Simulation summary

[DFT (r2SCAN)] Cu2Cd Laves phase [P63/mmc, #194]: D(E_F) = 0.33 per eV per atom
[DFT (r2SCAN)] ordered Pd3In0.75Ga0.25 [P4/mmm, #123]: average net Bader charge per Pd atom = -0.27 e, average net Bader charge per In atom = 0.85 e, average net Bader charge per Ga atom = 0.69 e
[DFT (r2SCAN)] AgCrIrO6 [P-31c, #163]: volume dependence of the magnetic moment, ∂ln m/∂ln V = 0.58, incompressibility K = 88.4 GPa
[DFT (r2SCAN)] spinel Yb2FeS4: nearest-neighbour Fe–S distance = 2.32 Å, nearest-neighbour Yb–S distance = 2.73 Å
[DFT (r2SCAN)] SrPd11Si [C2/m, #12]: mean Sr Bader volume = 17.3 Å3, mean Pd Bader volume = 16.9 Å3, mean Si Bader volume = 10.7 Å3
[r2SCAN+U+rVV10] FrBiMnCl6 [P312]: V_zz(Mn) = -0.33 ×10²¹ V/m², manganese electric field gradient (EFG) asymmetry parameter = 0.00, absolute value of the nuclear quadrupole coupling constant of manganese = 2.64 MHz, maximum manganese nuclear quadrupole resonance (NQR) frequency = 0.791 MHz, V_zz(Cl) = -7.48 ×10²¹ V/m², chlorine electric field gradient (EFG) asymmetry parameter = 0.88
[DFT (r2SCAN)] ScRuIn2 [Cmcm]: mean Sc Bader volume = 12.2 Å3, mean Ru Bader volume = 22.6 Å3, mean In Bader volume = 22.2 Å3
[DFT (r2SCAN)] SrAg2In [Pnma, #62]: hyperbolic bandwidth = 0.00 eV, average interband dielectric loss factor ε″ over the 800–2500 nm band = 39
[DFT (r2SCAN)] U2PH2S [P-3m1, #164]: wavelength at the reflectance minimum = 630 nm, reflectance at the dip = 24 %
[DFT (r2SCAN)] CaNi2Al10 [Cmcm, #63]: absolute value of the nuclear quadrupole coupling constant of nickel = 3.38 MHz, maximum nickel nuclear quadrupole resonance (NQR) frequency = 1.93 MHz
[DFT (r2SCAN)] Li3Rh2PuS6 [C2/m]: Rh 4d orbital occupancy per atom = 7.8, occupied Rh 4d band center relative to the valence band maximum = -3.44 eV, Pu 6d orbital occupancy per atom = 2.3, Pu 5f orbital occupancy per atom = 5.4, occupied Pu 5f band center relative to the valence band maximum = -0.96 eV, S 3p orbital occupancy per atom = 4.6
[r2SCAN+U] CsNiTc2O8 [P-1, #2]: plasma frequency ω_p = 0.50 eV, Fermi velocity v_F (rms) = 0.74 ×10⁵ m/s, ρ_0λ product = 155 ×10⁻¹⁶ Ω m², lowest plasma frequency ω_p = 0.22 eV, largest principal value of ω_p = 0.74 eV, resistivity–mean free path product along the best axis = 74.3 ×10⁻¹⁶ Ω m²
[DFT (r2SCAN)] In2AlCrSe6 [C2/c, #15]: m_e* = 1.40 mₑ
[r2SCAN+rVV10] K2CuAuI6 [I4/mmm, #139]: V_zz(K) = 0.066 ×10²¹ V/m², potassium electric field gradient (EFG) asymmetry parameter = 0.00, absolute value of the nuclear quadrupole coupling constant of potassium = 0.096 MHz, maximum potassium nuclear quadrupole resonance (NQR) frequency = 0.048 MHz, V_zz(Cu) = -5.42 ×10²¹ V/m², copper electric field gradient (EFG) asymmetry parameter = 0.00
[DFT (r2SCAN)] Mg6RhAg2 [P-3m1]: Rh 4d orbital occupancy per atom = 9.0, barycentre of the filled part of the Rh 4d band referenced to the Fermi energy = -1.87 eV, Ag 4d orbital occupancy per atom = 9.9, barycentre of the filled part of the Ag 4d band referenced to the Fermi energy = -5.43 eV
[DFT (r2SCAN)] Ir2GeAs [Pmc21, #26]: K_0 = 193 GPa
[r2SCAN+rVV10] C10H8BrNO2 [P-1]: ∂E_g/∂p = -152 meV/GPa, theoretical dE_g/d ln V = 2.05 eV, theoretical logarithmic volume derivative of the minimum direct bandgap = 2.03 eV, incompressibility K = 13.5 GPa
[DFT (r2SCAN)] strontium metaantimonate [P63/mcm, #193], 121Sb Mössbauer parameters: isomer shift (IS) at the Sb site relative to InSb = 8.00 mm/s, quadrupolar coupling constant at the Sb nucleus = -1.73 mm/s, V_zz(Sb) = 3.95 ×10²¹ V/m², antimony electric field gradient (EFG) asymmetry parameter = 0.00
[DFT (r2SCAN)] Ca2AgAl [P21/m, #11]: K_0 = 36 GPa
[DFT (r2SCAN)] Zr2TaC2 [C2/c, #15]: Zr 4d projected DOS at the Fermi level (states/eV per Zr atom) = 0.45, Ta 5d projected DOS at the Fermi level (states/eV per Ta atom) = 0.47, C 2p projected DOS at the Fermi level (states/eV per C atom) = 0.091
[r2SCAN+rVV10] C6H9ClINO [P21/c, #14]: formation energy = -0.3 eV per atom
[r2SCAN+rVV10] Pd2PtSe6 [C2/m, #12]: plasma frequency ω_p = 0.79 eV, Fermi velocity v_F (rms) = 2.12 ×10⁵ m/s, ρ_0λ product = 182 ×10⁻¹⁶ Ω m², lowest plasma frequency ω_p = 0.73 eV, largest principal value of ω_p = 0.86 eV, resistivity–mean free path product along the best axis = 142 ×10⁻¹⁶ Ω m²
[r2SCAN+rVV10] Ba3SrZn2 [P4mm]: Ba 5d projected DOS at the Fermi level (states/eV per Ba atom) = 0.97, Sr 4d projected DOS at the Fermi level (states/eV per Sr atom) = 0.82, Zn 3d projected DOS at the Fermi level (states/eV per Zn atom) = 0.008
[DFT (r2SCAN)] Ca2Pt4Al3Ge [P-4m2, #115]: Ca 3d projected DOS at the Fermi level (states/eV per Ca atom) = 0.42, Pt 5d projected DOS at the Fermi level (states/eV per Pt atom) = 0.38, Al 3p projected DOS at the Fermi level (states/eV per Al atom) = 0.44, Ge 4s projected DOS at the Fermi level (states/eV per Ge atom) = 0.037, Ge 4p projected DOS at the Fermi level (states/eV per Ge atom) = 0.54